{"formula": "substitutional W on Al sites at the Σ3 (111)[11̄0] STGB in CsCl-structured RuAl", "case": "3.24 solutes per nm² of boundary", "xc": "r2SCAN meta-GGA", "remark": "the solute's site lies off the boundary plane", "shortest W–Ru interatomic distance [angstrom]": 2.54, "shortest W–Al interatomic distance [angstrom]": 3.01, "QTAIM (Bader) atomic charge of the W solute [e]": 0.85, "Δδn (normal expansion, relative to clean GB) [angstrom]": 0.10}